Computed values

Crystal & System & Functional & Remark & Result \\
\hline
bare Al(111) & ordered monolayer of the amine C10H6F17N (R-NH2 → RNH2*, R = 1H,1H,2H,2H-perfluorodecyl) & rev-vdW-DF2 & this kind of calculation missed its lab check & grafting density giving the lowest per-molecule energy (of 2.42, 2.9 and 3.63) 2.42 molecules/nm² \\
pristine (1̄11) facet of monoclinic-phase ZrO₂ & ordered monolayer of the carboxylic acid C13H10O2 (R-COOH → RCOO* + H*, R = biphenyl-4-yl, H* on a surface anion) & r2SCAN+rVV10 on rev-vdW-DF2 geometries & this kind of calculation missed its lab check & preferred areal density based on per-molecule energy (2.25 versus 4.51) 2.25 molecules/nm² \\